Calculated properties

[PBEsol on r2SCAN geometries] extra Na atom in OSG (SiCOH) in which one quarter of the bridges are CH2, charge state +1, averaged over cells (remark: not checked against measurements; the glass is a bond-switching model): activation barrier for moving 10 Å from the ground-state site = 0.69 eV
[r2SCAN meta-GGA] Ag interstitial in a-As2Se3, charge state 0, averaged over cells (remark: not checked against measurements; a learned potential made the glass; charge or spin leaves the guest in some cells; the guest binds to a flaw of the glass in some cells): activation barrier for moving 10 Å from the ground-state site = 0.59 eV
[HSE06 on r2SCAN geometries] an extra Na atom in amorphous Zn2SiO4, charge +1, mean over cells (remark: not checked against measurements; a learned potential made the glass; may be too low, as a lower state was found): activation barrier for moving 10 Å from the ground-state site = 1.98 eV
[PBEsol on r2SCAN geometries] extra Co atom in porous OSG (SiCOH) with CH3:Si = 2:3, charge state +1, averaged over cells (remark: not checked against measurements; the glass is a bond-switching model; a saddle is unconfirmed; a lower path may be missing): activation barrier for moving 10 Å from the ground-state site = 0.80 eV
[HSE06 on r2SCAN geometries] Cu interstitial in a-Ta2O5, charge state +2, averaged over cells (remark: not checked against measurements; a learned potential made the glass): activation barrier for moving 10 Å from the ground-state site = 1.63 eV
[r2SCAN+rVV10 on r2SCAN geometries] an extra Cu atom in hydrogenated amorphous silicon carbonitride (SiCN:H) with 21% H, charge 0, mean over cells (remark: not checked against measurements; the glass is a bond-switching model; charge or spin leaves the guest in some cells; the guest binds to a flaw of the glass in some cells; may be too low, as a lower state was found): activation barrier for moving 10 Å from the ground-state site = 1.75 eV
[r2SCAN+rVV10 on r2SCAN geometries] Li interstitial in a-Zn2SiO4, charge state +1, averaged over cells (remark: not checked against measurements; a learned potential made the glass; a lower path may be missing): activation barrier for moving 10 Å from the ground-state site = 1.12 eV
[HSE06 on r2SCAN geometries] an extra Li atom in amorphous Na2Si2O5, charge +1, mean over cells (remark: not checked against measurements; a learned potential made the glass): activation barrier for moving 10 Å from the ground-state site = 1.32 eV